{"compound": "IrSbTe", "space_group": "Pca21", "method": "BEEF-vdW", "remark": "doubtful", "hole mass (harmonic mean over directions) [m_e]": 0.294}
{"compound": "BaVPO6", "space_group": "P312", "method": "MS1", "hole mass (harmonic mean over directions) [m_e]": 1.419}
{"compound": "ordered Sn0.25Ge0.5Si0.25Se2", "space_group": "P-4", "method": "DFT (PBEsol)", "hole mass (harmonic mean over directions) [m_e]": 0.424, "shear modulus (Hill average) [GPa]": 10.86, "Young's modulus (Hill average) [GPa]": 27.07, "elastic constant C11 [GPa]": 33.04, "elastic constant C12 [GPa]": -0.06}
{"compound": "KIn3Br4", "space_group": "Cmmm", "method": "r²SCAN+SOC", "remark": "doubtful", "hole mass (harmonic mean over directions) [m_e]": 0.294}
{"compound": "ordered CsO4I0.5Br0.5", "space_group": "I-4m2", "method": "DFT (PBEsol)", "remark": "doubtful", "hole mass (harmonic mean over directions) [m_e]": 4.916}
{"compound": "In3Y2SbTe6", "space_group": "Cm", "method": "N12-SX", "hole mass (harmonic mean over directions) [m_e]": 0.284, "energy of mixing from InYTe2 and InSbTe2 in the R3m structure [meV/atom]": 1.825}
{"compound": "SrScCuTe3", "space_group": "P21/m", "method": "r2SCAN meta-GGA", "hole mass (harmonic mean over directions) [m_e]": 0.469}
{"compound": "RbLaO2", "space_group": "P63/mmc", "method": "r²SCAN+D4", "hole mass (harmonic mean over directions) [m_e]": 1.609}